Computed values

Q: What does hybrid DFT (HSE06) give for a (010) film of NiYb (about 10 Å thick, with Pt for the outermost Ni) (remark: 4f levels left out)?
A: The theoretical bandgap energy is 0.0 eV.